We ran r²SCAN on K diffusing interstitially in quartz (silica) (space group P3221) (path: the lowest for long-range travel along one line, charge +1) (remark: depends on the cell's size; not checked against measurements) and found that its ΔP_min, lowest principal value of the transition-state elastic dipole tensor less the orientational average of the ground-state one (P > 0 for expansion) is -4.1 eV, its middle principal value of the elastic dipole difference between the transition state and the orientational average of the ground state, positive for expansion is 1.0 eV and its largest eigenvalue of ΔPij = Pij(saddle) − ⟨Pij(ground state)⟩ averaged over orientations (positive for lattice expansion) is 5.6 eV.